Sc2Bi2Se4TeS [C2/m] was studied in r2SCAN+rVV10, where its energy of formation equals -1.08 eV per atom.
The (010) facet of wolframite-type magnesium molybdate [P2/c, monoclinic] (17.1 Å film) was studied in HISS, where its ionization potential equals 8.61 eV.
Within HSE03, the (110) facet of Hf3Sb [I-4, tetragonal] (15.7 Å film) is found to have a work function of 3.55 eV.
Within r2SCAN, a neutral Ge vacancy (site 1 of 2) in ScGe2TaO8 [I-4m2] (24-atom cell) is found to have a mean outward shift of the defect site's first shell of neighbours of 0.096 Å and a largest shift of a host atom of 0.115 Å.